- amorphous InGaZnO4 (cooled at 3 K/ps), In atom (neighbours O at 2.07, 2.16, 2.20 and 2.59 Å; nearest metal Zn at 3.30 Å; 2.13 Å from the defect) with the most spin in its sphere at an O vacancy holding two H (charge +1; as H2; the missing O was bonded to 1 In, 1 Ga and 1 Zn; nearest metals In at 2.1 Å, Zn at 2.4 Å, Zn at 2.9 Å, Ga at 3.0 Å and Ga at 3.2 Å): LAK on r2SCAN geometries (remark: not checked against measurements; a learned potential made the glass; it may ionize in a larger cell; the isotropic part lacks core polarization; this form is never the stable one in HSE06) isotropic ¹¹⁵In hyperfine coupling 6608 MHz, principal ¹¹⁵In hyperfine value (smallest in size) 6517 MHz, principal ¹¹⁵In hyperfine value (middle in size) 6520 MHz, principal ¹¹⁵In hyperfine value (largest in size) 6786 MHz